Computed values

* Pt5AlP (P4/mmm): DFT (r2SCAN) ratio of the second-greatest to the greatest of the three principal plasma energies 0.82, share of sunlight that a flat surface absorbs 41 %, transmittance of daylight through a film 10 nm thick 13 %, plasmonic quality −ε1/ε2 at 633 nm 0.00, reflectance at 633 nm 62 %, contrast of the reflectance between polarisations at 633 nm 5 points
* Au2InTe3 (Cc): DFT (r2SCAN) ratio of the second-greatest to the greatest of the three principal plasma energies 0.83, share of sunlight that a flat surface absorbs 64 %, transmittance of daylight through a film 10 nm thick 51 %, plasmonic quality −ε1/ε2 at 633 nm 0.00, reflectance at 633 nm 32 %, contrast of the reflectance between polarisations at 633 nm 5 points
* CaLaGe3 (Cmcm): DFT (r2SCAN) ratio of the second-greatest to the greatest of the three principal plasma energies 0.68, share of sunlight that a flat surface absorbs 48 %, transmittance of daylight through a film 200 nm thick 0.00 %, plasmonic quality −ε1/ε2 at 555 nm 0.00, reflectance at 555 nm 43 %, contrast of the reflectance between polarisations at 555 nm 25 points
* Hf4AlSi (I422): r2SCAN+rVV10 ratio of the second-greatest to the greatest of the three principal plasma energies 0.76, share of sunlight that a flat surface absorbs 46 %, transmittance of daylight through a film 10 nm thick 28 %, plasmonic quality −ε1/ε2 at 633 nm 0.00, reflectance at 633 nm 47 %, contrast of the reflectance between polarisations at 633 nm 2 points
* YFe5Ga7 (Imm2): DFT (r2SCAN) ratio of the second-greatest to the greatest of the three principal plasma energies 0.83, share of sunlight that a flat surface absorbs 42 %, transmittance of daylight through a film 10 nm thick 24 %, plasmonic quality −ε1/ε2 at 633 nm 0.04, reflectance at 633 nm 55 %, contrast of the reflectance between polarisations at 633 nm 5 points
* BaPd3Sb2 (C2/m): r2SCAN+rVV10 ratio of the second-greatest to the greatest of the three principal plasma energies 0.50, share of sunlight that a flat surface absorbs 45 %, transmittance of daylight through a film 200 nm thick 0.00 %, plasmonic quality −ε1/ε2 at 555 nm 0.00, reflectance at 555 nm 40 %, contrast of the reflectance between polarisations at 555 nm 8 points
* Pd5Se2 (C2/c): DFT (r2SCAN) ratio of the second-greatest to the greatest of the three principal plasma energies 0.91, share of sunlight that a flat surface absorbs 41 %, transmittance of daylight through a film 10 nm thick 32 %, plasmonic quality −ε1/ε2 at 633 nm 0.23, reflectance at 633 nm 53 %, contrast of the reflectance between polarisations at 633 nm 10 points
* Hf9W4Se (P63/mmc): DFT (r2SCAN) ratio of the second-greatest to the greatest of the three principal plasma energies 0.93, share of sunlight that a flat surface absorbs 45 %, transmittance of daylight through a film 200 nm thick 0.00 %, plasmonic quality −ε1/ε2 at 555 nm 0.00, reflectance at 555 nm 54 %, contrast of the reflectance between polarisations at 555 nm 0 points